Task: estimate the DFT-r2SCAN result for an O atom (bonded to 1 In and 3 Zn; 3.26 Å from the defect) at interstitial H (charge -1; as H on metal; nearest metals In at 1.9 Å, Ga at 2.0 Å, Zn at 2.6 Å, Ga at 3.1 Å and Zn at 3.4 Å) in a-InGaZnO4 (remark: such values missed their lab check; a learned potential made the glass; usually not the lowest form at this charge).
Answer: ¹⁷O NMR quadrupolar coupling parameter C_Q 1.23 MHz and EFG asymmetry parameter η 0.14